Calculated properties

Task: estimate the GGA-PBEsol result for Au4Ag5(110) surface (I4/mmm) (t_film = 12.2 Å).
Answer: near-Fermi-level density of states (DOS, window half-width ≈ 0.2 eV) 0.304 states/eV per atom